Calculated properties

crystal & symmetry & theory & remark & result \\
\hline
Sc₂C & P-3m1 & r²SCAN & - & spectral reflectance R(λ) at 450 nm 29 %; spectral reflectance R(λ) at 550 nm 32 %; spectral reflectance R(λ) at 633 nm 36 %; spectral reflectance R(λ) at 650 nm 37 % \\
Mg₃FeAl₉Si₅ & P-62m & r²SCAN & - & electron occupation of the 3d subshell per iron atom 7.3; EF-referenced center of mass of the occupied Fe 3d partial DOS -1.93 eV; electron occupation of the 3p subshell per aluminum atom 2.1; EF-referenced center of mass of the occupied Al 3p partial DOS -4.89 eV; electron occupation of the 3p subshell per silicon atom 3.4; EF-referenced center of mass of the occupied Si 3p partial DOS -3.51 eV \\
Cs₂SrPa₂S₇ & I4/mmm & r2SCAN + SOC & - & spin-orbit-induced spin splitting in the valence band 0.00 meV; valence-band spin-splitting constant 0.00 eV Å; conduction band spin-splitting energy 0.00 meV; SOC-induced spin-splitting parameter α (conduction band) 0.00 eV Å \\
BaBiCuTe₃ & P2₁/m & r2SCAN+rVV10 & - & copper 3d band centre (filled states only, valence band top at zero) -2.16 eV; electron occupation of the 5s subshell per tellurium atom 1.8; tellurium 5s band centre (filled states only, valence band top at zero) -11.13 eV; electron occupation of the 5p subshell per tellurium atom 4.8; tellurium 5p band centre (filled states only, valence band top at zero) -2.69 eV \\
BaPd₄Ga₆ & P-6m2 & r²SCAN & - & resistivity × MFP, worst axis 22.0 ×10⁻¹⁶ Ω m² \\
RbAgCdTe₂ & I-4m2 & r2SCAN + SOC & - & spin-orbit-induced spin splitting in the valence band 0.00 meV; conduction band spin-splitting energy 0.00 meV; SOC-induced spin-splitting parameter α (conduction band) 0.12 eV Å \\
α-Zn₂P₂O₇ & C2/c & r²SCAN & - & shortest P–O bond length 1.49 angstrom; shortest Zn–O bond length 1.94 angstrom \\
Cr₂Rh₈Zn & C2/m & r²SCAN & - & electron occupation of the 3d subshell per chromium atom 4.9; EF-referenced center of mass of the occupied Cr 3d partial DOS -2.20 eV; electron occupation of the 4d subshell per rhodium atom 8.2; EF-referenced center of mass of the occupied Rh 4d partial DOS -2.93 eV; electron occupation of the 3d subshell per zinc atom 10; EF-referenced center of mass of the occupied Zn 3d partial DOS -7.14 eV \\
Zr₅Au₄In & P4/mmm & r²SCAN & - & resistivity × MFP, worst axis 16.4 ×10⁻¹⁶ Ω m²; current spin polarisation P 1 % \\
InSnBi & R3m & r2SCAN+rVV10 & metallic, and in good metals electrons carry most of the heat & bulk modulus divided by modulus of rigidity 2.26; longitudinal wave velocity 2.57 km/s; transverse wave speed cT 1.36 km/s; average sound velocity 1.52 km/s; characteristic Debye temperature Θ 144 K; κL,min 0.30 W m⁻¹ K⁻¹ \\
MnFe₃Co₄ & Im-3m & r²SCAN & - & spectral reflectance R(λ) at 450 nm 53 %; spectral reflectance R(λ) at 550 nm 52 %; spectral reflectance R(λ) at 633 nm 56 %; spectral reflectance R(λ) at 650 nm 56 % \\
Y₂Pd₃PtAl₂ & P3m1 & r²SCAN & - & absorption cross section per unit volume of a small sphere in water from 400 to 700 nm 27 μm²/μm³; absorption cross section per unit volume of a small sphere in water from 700 to 1350 nm 4.6 μm²/μm³ \\
Ti₂Pt₉Sn & P4/mmm & r²SCAN & - & unscreened Drude plasma frequency ħω_p 1.93 eV; unscreened plasma energy (minimum over polarisation directions) 1.79 eV; solar absorptance of an opaque sample 40 %; daylight transmittance of a 10 nm film 9 %; width of the hyperbolic frequency range 0.00 eV; average imaginary part of the interband relative permittivity (800–2500 nm) 39 \\
BaNdMn2O5 & P4/mmm & r2SCAN+U & - & net magnetic moment excluding 4f moments 0.00 μB per formula unit \\
Tl₃RhPa₂Se₆ & C2/m & r2SCAN+rVV10 & - & mean atoms-in-molecules (AIM) basin volume for Tl 27.5 Å³; mean atoms-in-molecules (AIM) basin volume for Rh 18.6 Å³; mean atoms-in-molecules (AIM) basin volume for Pa 19.7 Å³; mean atoms-in-molecules (AIM) basin volume for Se 27.3 Å³ \\
K₃TeS₂ & P-62m & r2SCAN + SOC & - & spin-orbit-induced spin splitting in the valence band 0.00 meV; conduction band spin-splitting energy 0.00 meV \\
CrNi6Sb & P4/mmm & r²SCAN & - & incompressibility 194 GPa \\
TiRuAl & Cmcm & r²SCAN & - & unscreened Drude plasma frequency ħω_p 3.59 eV; unscreened plasma energy (minimum over polarisation directions) 2.87 eV; energy of the lowest-lying plasmon 18.35 eV; solar absorptance of an opaque sample 48 %; daylight transmittance of a 10 nm film 20 %; width of the hyperbolic frequency range 0.00 eV \\
ZnFe(O₂)F₅ & Imma & r2SCAN+U & - & c-axis hole mass mh,c 24 m_e; mh* (∥ a) 44 m_e \\
Sc3Ag3Au2 & P-62m & r²SCAN & - & electron occupation of the 3d subshell per scandium atom 1.9; EF-referenced center of mass of the occupied Sc 3d partial DOS -2.21 eV; electron occupation of the 4d subshell per silver atom 9.8; EF-referenced center of mass of the occupied Ag 4d partial DOS -4.87 eV; electron occupation of the 5d subshell per gold atom 9.5; EF-referenced center of mass of the occupied Au 5d partial DOS -5.51 eV \\
Sc₆SiAs₂Te₃ & C2/m & r²SCAN & - & mean atomic volume 23.0 Å3/atom \\
Ba₃Ca₃As₂P₄ & P-62m & r2SCAN+rVV10 & - & rate of change of the band gap with pressure -0.1 meV/GPa; calculated volume deformation potential of the band gap aV 0.00 eV; calculated change in the smallest direct energy gap per unit volumetric strain 0.82 eV; bulk modulus under hydrostatic loading 46.9 GPa \\
Rb3CuMn2Cl9 & C2/m & r2SCAN+U & - & E_above_hull 6 meV/atom; calculated density 3.31 g/cc \\
La₂AuGa₁₀ & I4/mmm & r²SCAN & - & λ at the reflectance dip 560 nm; reflectivity at the dip 61 % \\